rhombohedral Pd3Sn2Se2 (#166) was studied in r2SCAN+rVV10, where its E_f equals -0.41 eV/atom. tetragonal Sr2Mg10Hg2Pb7 (#107) was studied in DFT (r2SCAN), where its magnetization M equals 0.00 μ_B/atom. Within r2SCAN+rVV10, triclinic CuSnOF7 (#2) is found to have a ρ of 4.30 g/cc, an E_compound − E_competing phases of 27 meV atom⁻¹, an energy of cohesion of 3.66 eV/atom and a Fermi-level density of states of 0.14 per eV per atom. rhombohedral VSiSe3 (#148) was studied in r2SCAN+rVV10, where its B0 equals 38 GPa. TlNiInI6 (P-1) was studied in r2SCAN+U, where its largest local moment equals 1.53 μB, its μ0M equals 0.00 T and its magnetic energy difference ΔE = E_other − EFM (lowest-energy other order) equals -1 meV per magnetic atom. Within DFT (r2SCAN), orthorhombic Sr3SnOSe4 (#33) is found to have a ρ of 4.96 g/cc, an E_compound − E_competing phases of 98 meV atom⁻¹ and an energy of cohesion of 4.27 eV/atom. Within r2SCAN+rVV10, alpha-bismuth oxide is found to have a magnetization M of 0.00 μ_B/atom. Mn2CoGa (P42/mnm) was studied in DFT (r2SCAN), where its E_f equals -0.20 eV/atom.